With LC-ωPBE-D3(BJ)/SMD//B3LYP-D4, we obtain for the aqueous cleavage of the Y-O bond of Y(OH)2(H2O)-OY(OH)2(H2O) (a cluster model of Y2O3) by H3PO4 (3 further explicit waters, etchant at 1 mol/L, an alternative to the lowest path found, a path on which the metal first binds the new group) (remark: this method missed its lab check; rough, as a constrained structure stands in for a saddle; the metal has fewer neighbors than in many solids, so may react far more easily than its film; the metal may hold too few waters; ωB97M-V's barriers on metals are below measured ones; forms with a further bridge, which can be much lower, were left out) a Gibbs energy barrier at 25 °C (largest rise from the reactants or any minimum reached first) of 51.6 kJ/mol.

Calculations on ZrO$_2$ with the monoclinic P21/c structure, Sr acceptors on 3.12% of the cation sublattice, O-site vacancies (1.56%) providing charge compensation (film constrained in plane to the (111) net of the polar phase, biaxially strained by +1%, own lowest-energy orientation, alloy modeled by one Zr$_{31}$SrO$_{63}$ SQS) with r²SCAN (remark: not checked against measurements) yield a mean static permittivity (at fixed strain) of 21.8, a static permittivity normal to the film (at fixed strain, with its long axis at about 55° to the film's normal, its twofold axis at about 55° to the film's normal and the normal within its obtuse angle) of 23.5, a mean optical permittivity of 4.96, a lowest principal static permittivity (at fixed strain) of 19.2, a middle principal static permittivity (at fixed strain) of 22.4 and a highest principal static permittivity (at fixed strain) of 23.8.

Calculations on the reaction HfCl4 → HfCl3* + Cl* at a full inhibitor layer of 1,3-dimethylimidazol-2-ylidene (bound by IMe → C5H7N2* + ½ H2; 3.4 per nm²), less one molecule per cell, on Cu(111) (clean surface) (1.48 nm² supercell) with r2SCAN+rVV10 (remark: the inhibitors move aside, over an unknown barrier) yield a Bader charge of the reacting Hf atom at the transition state of 2.16 e and a Bader charge of the reacting Cl atom at the transition state of -0.62 e.

Calculations on the reaction PH2* → PH* + H* (decomposition of an adsorbed fragment; the group's H moves to a surface Ge atom that is three or more bonds from its site, and its P atom bonds to a surface Sn atom that is bonded to its site) at the two atoms of one dimer (Ge-PH2 and Sn-H) on otherwise adsorbate-free Ge(001)-(2×1) (2.56 nm² surface cell) with RPBE//r2SCAN+rVV10 (remark: r2SCAN+rVV10 missed its lab check on barriers) yield an activation barrier of 2.32 eV and a reverse barrier of 2.13 eV.

Calculations on the gas-phase dissociation SeMe(NCO) → SeMe + NCO with PBE0-D3(BJ)//ωB97X-D3(BJ) (remark: not checked against measurements) yield a bond dissociation energy at 0 K of 2.63 eV.

With one-shot HSE06 on r2SCAN+rVV10 orbitals and geometries, we obtain for an m-ZrO$_2$ (110) slab in vacuum (P21/c, 8 cation layers) (in-plane lattice constants optimized, areas taken before relaxation, unpassivated) (remark: this method missed its lab check; the k-mesh can miss a band edge) an ionisation energy (from the bulk band edge, mean of both faces) of 6.89 eV.

With scalar-relativistic Hartree-Fock, we obtain for an isolated neutral Sr–Rh atom pair (lowest potential curve found, separated-atom asymptote set to zero) (remark: not checked against measurements) an interaction energy (0.7 Å apart) of 847.7 eV, an interaction energy (0.8 Å apart) of 519.5 eV, an interaction energy (0.9 Å apart) of 315.0 eV, an interaction energy (1 Å apart) of 191.7 eV, an interaction energy (1.1 Å apart) of 118.4 eV and an interaction energy (1.2 Å apart) of 74.17 eV.

With RPBE on rescaled r2SCAN geometries, we obtain for a free-standing [100] nanowire (d = 1.19 nm) of orthorhombic NiSi (nickel monosilicide) (#62) (48 atoms per unit cell, composition Ni$_{24}$Si$_{24}$) (remark: this method missed its lab check on elements' work functions) a work function of 4.61 eV.

Calculations on monoclinic iridium silicide (Ir$_4$Si$_5$) (#11) (r2SCAN-relaxed structure, b < a < c) with r2SCAN+SOC + Boltzmann transport with a constant mean free path (remark: the same calculation in r2SCAN missed its lab check; so anisotropic that a polycrystal's value can lie far from the mean) yield an ordinary weak-field Hall coefficient at 295 K (negative if electron-like) (averaged over directions) of -4.49 ×10⁻¹⁰ m³/C.

With PBEsol on r2SCAN+rVV10 geometries, we obtain for N substituting for O at the 180° domain wall on (010) in ferroelectric orthorhombic (Pca2_1) HfO$_2$ (tetragonal mode preserved across the wall, polar layers in registry, charge state -1, defect at (0.25, 0.75, 0.25) in the nonpolar parent cell, 3-fold coordinated O site, one defect per 106 Å² of wall, wall motion with O remaining inside its cation tetrahedron) (remark: not checked against measurements; uncorrected for its images' field, which can attract the wall) a barrier for the wall to step through the defect (easier direction) of 0.196 eV, a barrier for the wall to step through the defect (harder direction) of 0.196 eV, a highest overall climb for the wall to pass the defect (easier direction) of 0.603 eV and a highest overall climb for the wall to pass the defect (harder direction) of 0.606 eV.

With transition-state theory on ωB97M-V//r2SCAN+rVV10, we obtain for the reaction N-H* + RuCp2 → N-Ru(C5H5)* + CpH (RuCp2 = bis(cyclopentadienyl)ruthenium) at a full inhibitor layer of acetic acid (bound by AcOH + NH2* → C2H3O2* + NH3; 4.3 per nm²) on amorphous Si$_3$N$_4$ surface with 4.3 NH$_2$ nm⁻² and 4.3 NH nm⁻² (1.16 nm² supercell, gas pressure 10 Pa) (remark: not checked against measurements; its edge-sharing tetrahedra may be unusually reactive; one patch of a glass that a learned potential made; the slab has a lower form; with estimated vibrations) a Arrhenius activation energy of the reaction from the adsorbed state (250 °C) of 3.49 eV, a log10 of the rate constant of the reaction from the adsorbed state in s⁻¹ (250 °C) of -21.9, a log10 of the reverse rate constant in s⁻¹ (250 °C) of 4.0, a Arrhenius activation energy of desorption of the gaseous product (250 °C) of 1.22 eV, a log10 of the rate constant of desorption of the gaseous product in s⁻¹ (250 °C) of 6.6 and a log10 of the reaction probability per collision (250 °C) of -30.9.

Calculations on interstitial As in cubic C (carbon) (#227) (RTA at 300 K, q = +1, S = 2/2, n$_{def}$ = 1×10²⁰ cm⁻³, without phonon–carrier scattering) with PBEsol (partly with r2SCAN force constants) + T-matrix and Boltzmann transport (remark: the same calculation in r2SCAN missed its lab check on dopants that give free carriers; leaves out scattering by the defect's spin or reorientation; from a small supercell, whose images affect the defect strongly) yield a phonon frequency (below which 50% of the heat is carried) of 5.4 THz and a phonon mean free path (below which 50% of the heat is carried) of 160 nm.